Task: estimate the GFN1-xTB (tight binding) result for 2H-silicon carbide (space group No. 186) (under biaxial strain of +3% in the (0001) plane).
Answer: energy difference ΔE with respect to the unstrained lattice 29.41 meV atom⁻¹ and half-trace of the in-plane stress tensor (compression negative) 13.18 GPa

Task: estimate the B3LYP result for ordered In$_{0.5}$Sc$_{0.5}$N (space group No. 115) (at the lattice parameters of InGaN$_{2}$).
Answer: calculated bandgap energy 3.05 eV

Measurements on unstrained AlP (zincblende, F-43m) find a band gap of 2.45 eV (298 K, indirect).
Task: estimate the GGA-PBE result for zinc-blende AlP (space group F-43m) (+1.5% shear strain between [001] and [110]).
Answer: calculated bandgap energy 1.56 eV

Task: estimate the DFT-LDA result for GaBP$_{2}$ (space group No. 156) (under biaxial strain of +2.4% in the (0001) plane).
Answer: directionally averaged hole effective mass (harmonic mean) 0.314 m_0, energy difference ΔE with respect to the unstrained lattice 13.69 meV atom⁻¹ and half-trace of the in-plane stress tensor (compression negative) 5.735 GPa